Simulation summary

| crystal | system | method | remark | result |
|---|---|---|---|---|
| reaction MoO2Br2* + H* → MoO2Br* + HBr* on Mo(321) precovered with 10.8 H per nm² | lateral cell area: 1.11 nm² | harmonic transition-state theory on rev-vdW-DF2 | this method missed its lab check on clean surfaces' barriers; it may split as it lands; a ligand has nearly left the adsorbed molecule; the layer rearranges into a higher form than its reference, and a lower one may exist; close to its periodic image, so may depend on the cell's size; the path's real top is probably higher; only an estimate, as no saddle converged; may be too fast, as any rise to the separated fragments isn't counted | log10 of the forward rate constant in site⁻¹ s⁻¹ at 200 °C and unit coverages -6.7; log10 of the forward rate constant in site⁻¹ s⁻¹ at 300 °C and unit coverages -2.9; log10 of the forward rate constant in site⁻¹ s⁻¹ at 400 °C and unit coverages -0.2 |
| reaction RuCl2(CO)3* + B* → RuCl(CO)3* + BCl* on Ru(0001) precovered with 23.9 B per nm² | lateral cell area: 1.59 nm² | harmonic transition-state theory on optB88-vdW//rev-vdW-DF2 | the same calculation in rev-vdW-DF2 missed its lab check on clean surfaces' barriers; an adsorbed state may be short-lived; the barrier may be too high, as the path starts above the reactants' lowest state; the surface itself rearranges; the layer rearranges into a higher form than its reference, and a lower one may exist; the search may have missed a lower arrangement of the layer; may be too fast, as any rise to the separated fragments isn't counted | log10 of the forward rate constant in site⁻¹ s⁻¹ at 200 °C and unit coverages -8.8; log10 of the forward rate constant in site⁻¹ s⁻¹ at 300 °C and unit coverages -4.9; log10 of the forward rate constant in site⁻¹ s⁻¹ at 400 °C and unit coverages -2.2 |
| the reaction HCOOH* → HCO* + OH* on Rh(111) precovered with 9.9 F per nm² | 1.01 nm² cell | harmonic transition-state theory on rev-vdW-DF2 | this method missed its lab check on clean surfaces' barriers; the layer rearranges into a higher form than its reference, and a lower one may exist | log10 of the forward rate constant in s⁻¹ at 200 °C -7.3; log10 of the forward rate constant in s⁻¹ at 300 °C -3.7; log10 of the forward rate constant in s⁻¹ at 400 °C -1.2; common logarithm of the rate constant of the back reaction in s⁻¹ per site, at 300 °C and unit coverages 6.1; log10 of the unblocked reaction probability per gas-surface encounter at 300 °C (no blocking by the layer) -8.8 |
| reaction Ir(cyclo[CCH2CH2CHCHCH2CH2CH])(MeCp)* → Ir(MeCp)* + cyclo[CCH2CH2CHCHCH2CH2CH]* on Ir(100) | - | harmonic transition-state theory on r2SCAN+rVV10//rev-vdW-DF2 | the same calculation in rev-vdW-DF2 missed its lab check on barriers; an adsorbate's ring lies on the surface, and has nearly left its metal; a much lower path may exist; no saddle, and the path may rise further | log10 of the forward rate constant in s⁻¹ at 200 °C 2.5; log10 of the forward rate constant in s⁻¹ at 300 °C 4.5; log10 of the forward rate constant in s⁻¹ at 400 °C 5.9 |
| the reaction CH2C* → CH2* + C* on Si-terminated tetragonal MoSi2(112) | - | harmonic transition-state theory on rev-vdW-DF2 | this method missed its lab check on barriers; the surface itself rearranges; the saddle has no imaginary mode on a rigid slab | log10 of the forward rate constant in s⁻¹ at 200 °C -0.6; log10 of the forward rate constant in s⁻¹ at 300 °C 1.8; log10 of the forward rate constant in s⁻¹ at 400 °C 3.5; common logarithm of the rate constant of the back reaction in s⁻¹ per site, at 300 °C and unit coverages 8.7 |